First-principles data

Compound, Space group, Case, Method, Remark, Result
NbMo4SSe9, "Cm, monoclinic", "isolated sheet, layer number N = 1", rVV10, -, density of states within about 0.2 eV of the Fermi energy 0.502 states/eV per atom
Ca3Sn(10-11), "P6_3/mmc, hexagonal", film thickness 8.2 Å, SOGGA, -, density of states within about 0.2 eV of the Fermi energy 1.017 states/eV per atom
ReFeP, -, "(010)-oriented film, ≈8 Å thick, Fe → Cr substitution at the outermost Fe sites", GGA-PBEsol, -, density of states within about 0.2 eV of the Fermi energy 0.872 states/eV per atom; spin polarization P close to the Fermi level 15.99 %; maximum atom-resolved spin moment 2.475 μB
NiIn6Bi2, P-62m, -, HSE, doubtful, density of states within about 0.2 eV of the Fermi energy 0.345 states/eV per atom
Zr6AlN, "R-3, rhombohedral", -, r²SCAN, -, density of states within about 0.2 eV of the Fermi energy 0.851 states/eV per atom
NbS2, R-3m, -, r2SCAN+rVV10, -, density of states within about 0.2 eV of the Fermi energy 0.605 states/eV per atom; average band velocity magnitude at EF 4.467 10⁵ m/s
Mo2CoNi2Si4(11-20), "P-3m1, trigonal", film thickness 7.5 Å, HSEsol, -, density of states within about 0.2 eV of the Fermi energy 0.535 states/eV per atom
La3Cu(100), "Pnma, orthorhombic", film thickness 3.5 Å, HSE, -, density of states within about 0.2 eV of the Fermi energy 1.449 states/eV per atom
Ti2Pt3Zn(100), "C2/m, monoclinic", film thickness 4.1 Å, HSE, -, density of states within about 0.2 eV of the Fermi energy 0.292 states/eV per atom; spin polarization P close to the Fermi level 15.30 %; maximum atom-resolved spin moment 0.397 μB
SrAuP(100), "I-4m2, tetragonal", film thickness 4.3 Å, GGA-PBEsol, doubtful, density of states within about 0.2 eV of the Fermi energy 0.390 states/eV per atom
NiAu2In(100), "I4/mmm, tetragonal", film thickness 8.1 Å, GGA-PBEsol, doubtful, density of states within about 0.2 eV of the Fermi energy 0.559 states/eV per atom
PdNiSn2(10-10), "P-3m1, trigonal", film thickness 13.9 Å, DFT-LDA, -, density of states within about 0.2 eV of the Fermi energy 0.536 states/eV per atom